First-principles data

crystal  space group  system  theory  remark  result
bulk diffusion of Mn in Cu  -  -  r2SCAN  this method missed its lab check  E(substitutional Mn) − E(most stable Mn state there) 0.00 eV; relative stability of the Mn_Cu–V_Cu pair (energy above the most stable Mn state there) 1.13 eV
the gas-phase dissociation Hf(CF3)Cl3⁺ (rearranged) → Hf(CF3)Cl2⁺ (rearranged) + Cl  -  -  ωB97M-V//ωB97X-D3(BJ)  not checked against measurements  0 K dissociation energy 1.19 eV
In-Ga-Zn oxide (amorphous, 4:2:3 metal atomic ratio)  -  Ga atom (bonded to 4 O; 3.86 Å from the defect) at an O vacancy (charge +2; the missing O was bonded to 3 In; nearest metals In at 2.3 Å, In at 2.4 Å, In at 2.7 Å, Ga at 3.0 Å and Zn at 3.1 Å)  HSE06 on r²SCAN geometries  such values missed their lab check; a learned potential made the glass; includes a lasting rearrangement of the glass  C_Q (e²qQ/h) of ⁷¹Ga 32.6 MHz
Ni3Si  Pm-3m  B at a vacancy trap on the Ni sublattice, B coordination: 8 Ni + 4 Si, incl. E_f(V_Ni) vs. elemental Ni, B source: B2H6, H2 released  PBEsol on rescaled r²SCAN geometries  not checked against measurements  E_sol (no ZPE) 1.03 eV; zero-point-corrected dissolution energy (zero-point term from r²SCAN) 0.64 eV
oxygen vacancy (V_O) close to the interface of arsenic-terminated GaAs(001) with Al2O3  -  1.8 Å into the amorphous Al2O3 from interface 1, the upper As-terminated (001) face of GaAs against Al2O3, total charge +1, reaction: H in the O vacancy → the vacancy + H on a nearby anion  HISS + transition-state theory with a kT/h prefactor  one path at one site in one model; not checked against measurements  base-10 logarithm of the zero-point-corrected forward rate in s⁻¹ at 125 °C -15.2; base-10 logarithm of the zero-point-corrected forward rate in s⁻¹ at 400 °C -3.5; log10(k_reverse [s⁻¹]) at 125 °C, incl. ZPE 1.3; log10(k_reverse [s⁻¹]) at 400 °C, incl. ZPE 6.3
Si(100)-(2×1), with one F on each dimer atom  -  Zr atom (in Cl3Zr; bonded to 3 Cl, and to 3 F of the surface) of reacted ZrCl4 (split into Cl3FZr (with F from the slab, on F) and Cl (on Si)), coverage 0.85 per nm²  r²SCAN+rVV10  other products may be lower  minimum bond distance r_min(Zr–Cl) 2.33 Å; longest Zr–Cl bond length 2.35 Å; closest Zr–F contact distance to the surface 1.94 Å; maximum Zr–F bond distance to the substrate 2.63 Å; vertical position with respect to the top non-H surface atom prior to adsorption 1.4 Å
(010) surface of YF3  -  reaction Y* + pyridine(g) → Y(py)* (py = pyridine) at a top Y atom (originally bonded to 8 F), surface unit cell of 1.66 nm²  r²SCAN+rVV10  not checked against measurements  reaction energy of the ligand uptake step -1.16 eV
α-Al2O3  R-3c  O-site S (S_O), overall spin moment 1 μB when the defect charge is +3, 0 μB when it is +2, metastable arrangement when it is +3  HSE06  one charge is never the lowest (negative U); such values missed their lab check  photoluminescence linewidth at 0 K for recombination of a conduction-band electron with the defect in charge state +3 0.81 eV
the gas-phase reaction YCl3(OMe2) → YCl3 + Me2O  -  -  a collision-limit estimate on CCSD(T)//PBE0-D3(BJ)  not checked against measurements  common logarithm of an upper bound on the high-pressure-limit rate constant in s⁻¹ at 200 °C 1.6; common logarithm of an upper bound on the high-pressure-limit rate constant in s⁻¹ at 300 °C 4.3; common logarithm of an upper bound on the high-pressure-limit rate constant in s⁻¹ at 400 °C 6.3
Ti-doped antipolar orthorhombic Pbca ZrO2 with 12.5% of the cation sites occupied by Ti  -  zero stress, one Zr28Ti4O64 special quasirandom structure (SQS)  HSE06 on r²SCAN+rVV10 geometries  not checked against measurements  HOMO offset relative to the polar orthorhombic Pca2_1 phase, with levels aligned at the anions -0.09 eV; CBO with respect to the polar Pca21 phase, aligned at the anions -0.11 eV
beta-Si3N4  P63/m  As on N's site, 6h N site, charge +2, As relaxed off the site, like an interstitial beside a vacancy  r²SCAN + T-matrix  not checked against measurements; the defect's scattering is probably a little low; a weak resonance can come from the cell's size; this method makes the pure crystal's conductivity far too high  resonant frequency of phonon–defect scattering 2.8 THz
wz-Al0.75Sc0.25N with a cation-site Ga concentration of 16.7%  -  (0001) film, +3% epitaxial strain, one Al28Sc12Ga8N48 SQS supercell, single-domain state  LDA  not checked against measurements  elastic stiffness coefficient c11 (Voigt notation) 292 GPa; elastic stiffness coefficient c12 (Voigt notation) 129 GPa; elastic stiffness coefficient c13 (Voigt notation) 127 GPa; elastic stiffness coefficient c33 (Voigt notation) 176 GPa; elastic stiffness coefficient c44 (Voigt notation) 114 GPa
the reactant complex of the gas-phase ligand exchange MoCl5 + AlH(CH3)2 → MoHCl4 + Al(CH3)2Cl  -  doublet  ωB97X-D3(BJ)  -  Al-Cl bond distance (bond that forms during the reaction) 2.49 Å; Al-Cl Mayer bond order (bond formed by the reaction) 0.33
bare anatase TiO2(101) after fluorine-for-oxygen substitution (3.4 O nm⁻² replaced, F:O exchange ratio 2:1)  -  reaction O(surface) + F2(g) → 2 F(surface) + 1/2 O2(g), surface unit cell of 1.16 nm²  HSE06//r²SCAN+rVV10  not checked against measurements  mean reaction energy between zero coverage and this coverage -4.51 eV
gas-phase dissociative ionization e⁻ + ZrF2(NMe2) → ZrF(NMe2) + F⁺ + 2 e⁻  -  -  B2GP-PLYP-D3(BJ)//ωB97X-D3(BJ)  not checked against measurements; a ground state's spin is unsure  E_th (thermochemical, 0 K) 24.41 eV
SiClF3_ads → SiClF2_ads + F_ads on silicon-terminated TaSi2(10-12)  -  -  harmonic transition-state theory on RPBE//rev-vdW-DF2  the saddle is mainly another motion than the bond's breaking  log10 k_b (s⁻¹ per site, unit coverages) at 300 °C 2.4; log10 of the reaction probability per incident gas molecule at 300 °C -14.0
pristine Mo(110)  -  C atom (bonded to O, and to 3 Mo of the surface) of intact adsorbed CO, adsorbate coverage of 0.89 per nm²  PBEsol ΔSCF on r²SCAN+rVV10 geometries  not checked against measurements  C 1s core-level shift (CLS) from C bound to O in gas-phase CO after conversion to the vacuum scale by adding the adsorbate-free surface's work function -6.84 eV
the aqueous cleavage of the Si-H bond of Si(GeH3)F2-H (a cluster model of SiGe) by OH⁻  -  3 further explicit waters, etchant at 1 mol/L, associative path  r²SCAN-D4/SMD//B3LYP-D4  this method missed its lab check; in ωB97M-V/SMD it lies below a neighboring minimum, so is no barrier from that side  G_rel of the 3rd TS (2 H transfers, T = 25 °C, separated reactants as reference) -4.8 kJ/mol
SiClF_ads → SiCl_ads + F_ads on silicon-terminated NbSi2(10-12)  -  -  optB88-vdW//rev-vdW-DF2  not checked against measurements  reaction energy relative to isolated adsorbed species, without coadsorbate interactions -0.30 eV
Ce-doped o-ZrO2 (Pca2₁) at 12.5% cation substitution with clustered dopants  -  mechanically free Zr28Ce4O64 cell, single-domain switching, spacer layers turning polar and polar layers nonpolar  LDA  not checked against measurements  polarization switching barrier 14.8 meV per formula unit; energy difference between the reversed and initial states at fixed dopant positions 6.6 meV per formula unit; P_s along c (ΔP/2) 46.0 μC/cm2
a-Al2O3/a-InGaZnO4 interface with a nearby oxygen vacancy  -  3.8 Å from interface 1 in a-InGaZnO4, coordinated by 3 Ga  HISS  one site in one model; the glass itself may hold the carrier; a nearby site is lower; a lower state of another sort isn't counted; not converged with the cell's size; a lower structure may be missing; the same calculation in HSE06 missed its lab check  trap energy E_T − E_V for the +2/0 transition, with respect to the a-InGaZnO4 valence band 3.53 eV
MoOCl2_ads → MoCl2_ads + O_ads on silicon-terminated Mo3Si(110)  -  -  RPBE//rev-vdW-DF2  this method puts whole depositions too far uphill  reaction energy relative to isolated adsorbed species, without coadsorbate interactions 0.13 eV
InGaZnO4  P2/m  Sb on Ga's site, with its cations ordered, in its lowest form at each charge  DD-r²SCAN  not checked against measurements  min eig(P_ij), elastic dipole tensor, q = +2, E_F − E_VBM = 0 (positive for expansion) 7.2 eV; intermediate principal value of the elastic dipole tensor (positive = expansive) for charge state +2, Fermi level at the VBM 11.1 eV; maximum eigenvalue of the elastic dipole tensor P_ij for q = +2 and E_F = E_VBM (positive = expansive) 19.0 eV
layered hexagonal (held flat) GaN with In on 33.3% of the cation sites  -  clamped to the wurtzite phase's (0001) plane at -2% biaxial strain, one quasi-random Ga32In16N48 cell  r²SCAN+rVV10  -  mean Ga charge state from Bader partitioning, positive for electron loss 1.62 e; mean In charge state from Bader partitioning, positive for electron loss 1.61 e; mean N charge state from Bader partitioning, positive for electron loss -1.62 e
monoclinic As2Se3  P2_1/c  B interstitial (B_i)  HSE06  a charge may not be stable; a lower state may be missing; this method missed its lab check  (+/3+) transition level above the valence band 0.18 eV; (+/3+) transition level below the conduction band 1.88 eV
calcium and zirconium co-doped AlN, hexagonal BN-like polymorph with planarity enforced, 8.33% and 8.33% of cation sites respectively  -  zero stress, one Al40Ca4Zr4N48 special quasirandom structure (SQS)  PBEsol  not checked against measurements  energy relative to the wurtzite phase 152.5 meV per formula unit
wz-GaN with a cation-site B concentration of 16.7%  -  (0001) film, -3% epitaxial strain, one Ga40B8N48 SQS supercell, single-domain state  LDA  not checked against measurements  elastic stiffness coefficient c11 (Voigt notation) 473 GPa; elastic stiffness coefficient c12 (Voigt notation) 197 GPa; elastic stiffness coefficient c13 (Voigt notation) 119 GPa; elastic stiffness coefficient c33 (Voigt notation) 468 GPa; elastic stiffness coefficient c44 (Voigt notation) 104 GPa
c-CeO2(111) (fluorite, Fm-3m, free-standing slab, 5 cation layers)  -  3 H2O adsorbed on each surface per 51 Å² cell  one-shot HSE06 on r²SCAN+rVV10 orbitals and geometries  not checked against measurements; sensitive to the arrangement of H  ionization energy shift with respect to the bare film (referenced to the bulk band edge, average of both faces) -0.26 eV
In-Ga-Zn oxide (amorphous, 5:1:6 metal atomic ratio)  -  In atom (bonded to 6 O at 2.12 to 2.26 Å), undefected host, quenched structure no. 2  r²SCAN with semicore states  such values missed their lab check, which had only other elements; a learned potential made the glass  ¹¹⁵In NMR quadrupolar coupling parameter C_Q -139 MHz
LiRuIn2  Fm-3m  (001) top surface, current along [110], single crystal with fully diffuse surfaces  r²SCAN + a Boltzmann size-effect model  not checked against measurements; its bulk resistivity comes from a calculation that missed its lab check  electrical resistivity as a 5 nm thin film at 295 K 22.2 uOhm cm; electrical resistivity as a 10 nm thin film at 295 K 16.9 uOhm cm; electrical resistivity as a 20 nm thin film at 295 K 14.0 uOhm cm
LaRhIn  P-62m  r2SCAN lattice parameters and atomic positions  r²SCAN + Boltzmann transport with a constant relaxation time  this method missed its lab check on Hall coefficients for a constant mean free path; a component's sign depends on the scattering that is assumed  ordinary R_H (B ∥ a, B → 0, 295 K) -2.56 ×10⁻¹⁰ m³/C; ordinary part of the weak-field Hall coefficient at 295 K for H//c (R_H < 0 if electron-like) -3.67 ×10⁻¹⁰ m³/C; ordinary Hall coefficient R_0 in the weak-field limit at 295 K, averaged over directions (negative for electron-like carriers) -2.93 ×10⁻¹⁰ m³/C
single gas-phase pair of neutral Br and Lu atoms  -  lowest-lying state found, central collision (b = 0), energy in the centre-of-mass frame  scalar-relativistic Hartree-Fock  not checked against measurements  r_min(E = 1000 eV) 0.674 Å; r_min(E = 3000 eV) 0.4968 Å